Computed values

| crystal | space group | theory | electron effective mass m* [mₑ] |
|---|---|---|---|
| cesium thallium indium chloride Cs3Tl2InCl6 | C2/m | r2SCAN+rVV10 | 0.52 |
| Ge(PO4)F | Pnma | r2SCAN | 0.51 |